With DFT-PBEsol, we obtain for WMoN (R3m) (on the lattice of TaMoN) (remark: without LO-TO splitting) a maximum zone-center phonon frequency (no LO-TO splitting) of 583 cm⁻¹. Calculations on gallium aluminum antimonide (GaAlSb₂) (P-4m2, tetragonal) with DFT-PBEsol yield a θD from the mean sound velocity of 268.4 K.